The Au-Fe pair (Au_{Si}–Fe_{i}) in elemental silicon (Si) (charge -1, spin 2, about Cs symmetry, nucleus: Si with 4 Si at 2.36 Å, 6.05 Å from the atom with the most spin, mean of 2 alike) was studied in PBEsol on HSE06 geometries (remark: the ground state is unsure; another electronic state than HSE06's; not a gapped ground state in this method; the isotropic part lacks core polarization), where its Si-29 contact hyperfine constant equals -6.58 MHz and its axial spin-dipolar term b of the ²⁹Si A-tensor (A∥ = a_iso + 2b) equals -0.45 MHz.
interstitial O atom in the vicinity of the a-HfO2/a-InGaZnO4 interface (0.7 Å from interface 1 on the a-InGaZnO4 side, q = +1: 1 In + 1 O neighbours, q = -2: 1 Ga + 1 In + 1 Zn neighbours) was studied in DFT (r2SCAN) (remark: one site in one model; the glass itself may hold the carrier; includes a wider rearrangement of the stack; the defect moves or rebonds away from this site; not converged with the cell's size; its depth differs with its charge; the same calculation in HSE06 missed its lab check), where its Fermi level above the amorphous InGaZnO4 VBM at which charge states 0 and -2 have equal formation energy equals 1.50 eV.